Simulation summary

With DFT-r2SCAN, we obtain for Mg2YPd2 (I4/mmm) an a-axis length of 4.038 Å, a unit-cell edge length c of 12.34 Å, a density ρ of 5.785 g/cm^3 and an average distance from each atom to its closest neighbor of 2.758 Å.
With DFT-PBEsol, we obtain for ZnMg3SeTe3 (Pmm2, #25) a conduction-band effective mass of 0.17 m0.
Calculations on RbCsSc2Se4 (P-6m2, #187) with MN12-SX yield a calculated minimum vertical band gap of 2.617 eV.
Calculations on ordered Mo0.25W0.75O3 (Pm, #6) with PET-OMAD-S (machine-learned potential) yield an average volume per atom of 14 A^3/atom.
With PET-OMat-S (machine-learned potential), we obtain for Pb6Se4S (C2, #5) a bulk modulus of 32 GPa.
With DFT-r2SCAN, we obtain for RbZnSbI6 (P312) a conduction-band effective mass of 1.41 m0.
Calculations on Zr4CdGa (I422, #97) (+1% strain applied along the [110] axis) with DFT-r2SCAN yield a mean lateral strain ε_lat of -0.360 %.
With DFT (LDA), we obtain for Ag2PbTe3 (Imm2, #44) (remark: without LO-TO splitting) a highest optical phonon frequency at Γ of 161 cm-1.
With DFT-PBEsol, we obtain for TiPd7 (Fm-3m, #225) a N(E) within ~0.2 eV of EF of 1.108 states/eV per atom, a Voigt–Reuss–Hill shear modulus of 73.38 GPa, a Young's modulus E in the Hill approximation of 196.6 GPa, a second-order elastic constant C11 of 260.5 GPa, a second-order elastic constant C12 of 176.7 GPa and a second-order elastic constant C44 of 106.8 GPa.
Calculations on MoTlOCl4 (C2) (-0.75% biaxial strain in the (100) plane) with rVV10 yield a largest local magnetic moment (spin contribution) of 0.458 μ_B, a strain energy Es of 0.399 meV/atom and a mean biaxial stress (tension positive) of -0.362 GPa.
Calculations on In2GaAl3Sb6 (C222) with DFT-PBEsol yield a polycrystalline longitudinal sound velocity of 4.107 km/s, a vt (polycrystal) of 2.285 km/s and an elastic Debye temperature θD of 241.9 K.
With PET-MAD-S 1.6 (machine-learned potential), we obtain for CaAg2InS4 (I-42m, #121) a bulk modulus of 55 GPa.